DFT results

Q: What does RPBE//rev-vdW-DF2 give for the reaction SiH2OC(CF3)(CHC(CF3)(O))* → SiHOC(CF3)(CHC(CF3)(O))* + H* on Rh(100) (remark: the saddle is mainly another motion than the bond's breaking; further bonds break past the saddle)?
A: The Ea from the adsorbed reactant is 0.03 eV.

Q: What does r2SCAN+rVV10//rev-vdW-DF2 give for the surface reaction CH₃OH_ads → CH₃_ads + OH_ads on Ir(111) with a Cl precoverage of 7.8 × 10¹⁴ atoms/cm² (lateral cell area: 1.03 nm²) (remark: the same calculation in rev-vdW-DF2 missed its lab check on clean surfaces' barriers; the layer rearranges into a higher form than its reference, and a lower one may exist; the search may have missed a lower arrangement of the layer; a lower path, on which other bonds change too, may exist)?
A: The Ea from the adsorbed reactant is 2.88 eV and the reverse activation barrier from the separately adsorbed products is 2.19 eV.